Simulation summary

Crystal; Space group; System; Functional; Remark; Result
V6WO12; R-3; -; PBEsol+DMFT; -; calculated band gap E_g 1.15 eV
UAuSn (11-20) surface; P6_3/mmc; 7.5 Å film; PBEsol; -; "average nearest-neighbour interatomic distance 2.884 Å; film thickness measured between the outermost atomic centers 5.237 Å; minimum interatomic distance 2.882 Å"
VNiSi (100) surface; Pnma; 8.9 Å film; r2SCAN; doubtful: it includes the strain energy of another functional's geometry; specific surface energy 2.97 J/m^2
SrCaPb2Te4; P2/m; Sn substituting for Pb (site 1 of 2), 1 in 8; r2SCAN; -; substitution energy 0.65 eV